PBEsol gives Cu₂CoBaO₄ (P4/mmm, tetragonal) a density of states within about 0.2 eV of the Fermi energy of 0.744 states/eV per atom, a degree of spin polarisation around E_F of -77.69 % and a maximum site-projected spin moment of 1.326 μ_B.
r²SCAN+SOC predicts that Cu₂MgBaP₂ (P3̄m1, trigonal) has a density of states within about 0.2 eV of the Fermi energy of 0.081 states/eV per atom.
HISS predicts that SnIn₂Hf (I4̄m2, tetragonal) has a density of states within about 0.2 eV of the Fermi energy of 0.290 states/eV per atom, a mean carrier speed at the Fermi energy of 6.443 10⁵ m/s, a G_Hill of 36.70 GPa, an isotropic Young's modulus in the Voigt–Reuss–Hill (VRH) scheme of 96.63 GPa, an elastic modulus C11 of 128.4 GPa and an elastic modulus C12 of 79.47 GPa.
LAK predicts that Sn₂Ca₂SiP (P4mm, tetragonal) (in the unit cell of Ca₂Sn₂AsP) has a density of states within about 0.2 eV of the Fermi energy of 0.325 states/eV per atom.
mBEEF gives Sn₂Cu (Fm3̄m, cubic) (in the unit cell of IrSn₂) (remark: doubtful) a density of states within about 0.2 eV of the Fermi energy of 0.454 states/eV per atom and a mean carrier speed at the Fermi energy of 11.26 10⁵ m/s.
LDA gives ScZrTi2Sb2 (I4mm) a density of states within about 0.2 eV of the Fermi energy of 0.822 states/eV per atom.
WC gives AlB3P2As2 (P3m1) a density of states within about 0.2 eV of the Fermi energy of 0.153 states/eV per atom.
LDA gives Cu2PdZn4 (I4/mmm) a density of states within about 0.2 eV of the Fermi energy of 0.238 states/eV per atom.